First-principles data

crystal & space group & system & theory & remark & result \\
\hline
TiSi & Pnma & Br bound to the Si vacancy, Br adjacent to 5 Ti and 2 Si & r2SCAN & - & shortest Br-Ti interatomic distance 2.32 angstrom; shortest Br-Si interatomic distance 2.88 angstrom; d(Br–V_Si) with the vacancy at the nearest ideal Si site 0.59 angstrom \\
cubic Y2O3 & Ia-3 & Al on Y's site next to Hf on Y's site, charge -1, on the Y site with 6 O at 2.25 to 2.33 Å and the Y site with 6 O at 2.28 Å & r2SCAN & - & ⟨q$_{Bader}$⟩ over 2 O atoms at 4.5 Å from the defect centre -1.46 e; atoms-in-molecules (AIM) charge of one oxygen atom 4.8 Å from the defect's center -1.46 e; atoms-in-molecules (AIM) charge of one yttrium atom 4.9 Å from the defect's center 2.19 e \\
a-InZnO (In:Zn = 5:1) & - & H on metal at an O vacancy holding one H (charge +1) & r2SCAN & such values missed their lab check, which had only other elements; a learned potential made the glass; some sites include a lasting rearrangement of the glass & mean magnitude of the nuclear quadrupole coupling constant C_Q of ²H over the 4 sites bonded to 1 In and 1 Zn 0.058 MHz \\
zinc-blende ZnS & - & point defect P$_\text{S}$, -1 charge state, T$_d$ symmetry & r2SCAN & - & average P–Zn bond length (4 bonds of the defect P, 64-site supercell, single k-point) 2.261 angstrom; total spin moment m$_{spin}$ 0 μB \\
SiH$_2$Cl$_2$(ads) → SiHCl$_2$(ads) + H(ads) on WSi$_2$(112) (tetragonal, Si termination, F precoverage 14.5 nm⁻²) & - & periodic surface cell of 1.24 square nanometres & harmonic transition-state theory on optB88-vdW//rev-vdW-DF2 & the same calculation in rev-vdW-DF2 missed its lab check on clean surfaces' barriers; the surface itself rearranges; the layer rearranges into a lower form than its reference; the layer has a lower arrangement that the search missed; counts from the reactant's rearranged layer; may include a further rebuilding of the surface & log10(k$_f$/s⁻¹) at 200 °C -3.3; log10(k$_f$/s⁻¹) at 300 °C -0.6; log10(k$_f$/s⁻¹) at 400 °C 1.2 \\
reaction Ir(EtCp)(chd)* → Ir(cyclo[CH2CHCHCHCHCH])(EtCp)* + H* on Ir(111) precovered with 5.6 NH per nm² & - & 1.61 nm² cell, chd: 1,3-cyclohexadiene & optB88-vdW//rev-vdW-DF2 & the same calculation in rev-vdW-DF2 missed its lab check on clean surfaces' barriers; counts from the reactant's rearranged layer; the search may have missed a lower arrangement of the layer; it binds differently on the clean surface & transition-state energy relative to that on the clean surface, both referenced to the gas phase 1.00 eV \\
hydroxylated monoclinic ZrO$_2$($\bar{1}$11) surface (4.5 bridging OH/nm²) & - & surface Zr atom (bonded to 6 O, and to C of the adsorbate; 1.6 Å below the adsorbate-free surface's top heavy atom) beside intact adsorbed Pt(MeCp)Me3, surface coverage 0.75 nm⁻² & r2SCAN ΔSCF on r2SCAN+rVV10 geometries & its lab check passed, but had no case like this; less sure for a transition metal in a compound & Zr 3d5/2 binding energy shift relative to the substrate peak -0.30 eV; initial-state component of the Zr 3d5/2 binding energy shift with respect to the substrate line -0.29 eV; final-state contribution to the Zr 3d5/2 core-level shift relative to the substrate peak -0.01 eV \\
pristine hexagonal La$_2$O$_3$(0001) & - & Cl atom (bonded to Mo) of intact adsorbed MoO2Cl2, surface coverage 0.83 nm⁻² & HSE06 ΔSCF on r2SCAN+rVV10 geometries & its lab check passed, but had no case like this; a little less sure, as it converged slowly & Cl 2p3/2 core-level binding energy (CLBE, from the surface's pre-adsorption vacuum level, aligned to one measured peak) 203.04 eV \\
Au & Fm$\bar{3}$m & Al diffusion by exchange with a vacancy, substituting for Au, as a complex with a vacant Au site & optB86b-vdW on r2SCAN geometries & not checked against measurements & migration barrier in all three dimensions 0.34 eV; highest transition-state energy among the impurity hops, referenced to the ground-state impurity–vacancy complex 0.36 eV; solute–vacancy binding enthalpy at 0 K (positive when the pair is bound) 0.04 eV \\
amorphous In-Ga oxide (In:Ga = 1:5) & - & Ga atom (bonded to 4 O; 2.50 Å from the defect) at an O vacancy with one H 2.2 Å away (charge -1; as H on metal; the missing O was bonded to 3 Ga; the metals nearest to the vacant site are Ga at 1.5 Å, Ga at 1.6 Å, Ga at 2.2 Å, In at 3.2 Å and Ga at 3.4 Å) & HSE06 on r2SCAN geometries & such values missed their lab check; a learned potential made the glass; metals trap two of the electrons, and in HSE06 such forms are almost never as stable as charge +1 & ⁷¹Ga QCC (C_Q) 9.2 MHz \\
a-InZnO (In:Zn = 2:1) & - & O atom (neighbours In at 2.10 Å (which has 5 O), In at 2.12 Å (4 O), Zn at 2.18 Å (4 O), In at 2.27 Å (5 O); 2.89 Å from the defect) at an O vacancy (charge 0; the missing O was bonded to 3 In and 1 Zn; nearest metals In at 1.2 Å, In at 2.2 Å, In at 2.4 Å, Zn at 2.6 Å and In at 3.6 Å), broadening width 1 eV, energies corrected to reproduce the experimental peak in ZnO & LAK with a full core hole on r2SCAN geometries & such values missed their lab check; a learned potential made the glass; it may ionize in a larger cell & O K-edge absorption threshold (taken at a cross-section of 0.25 Mb) 531.34 eV; centroid energy of the O K-edge absorption spectrum between 528 and 548 eV 537.91 eV; O K-edge XAS peak position (1st of 3 peaks) 533.2 eV; O K-edge photoabsorption peak location (no. 2 of 3) 538.3 eV; oxygen K-edge NEXAFS peak position (3rd peak out of 3) 546.2 eV \\
amorphous Ga$_2$O$_3$ (a-Ga$_2$O$_3$) & - & O atom (bonded to 3 Ga; 3.95 Å from the defect) (the lower in coupling of 2 such) at interstitial H (charge +1; as a hydroxyl; nearest metals Ga at 2.4 Å, Ga at 2.5 Å, Ga at 2.7 Å, Ga at 3.0 Å and Ga at 3.5 Å) & LAK on r2SCAN geometries & such values missed their lab check; a learned potential made the glass; includes a lasting rearrangement of the glass; the sign means little, as η is near 1 & oxygen-17 quadrupolar coupling C_Q -4.20 MHz \\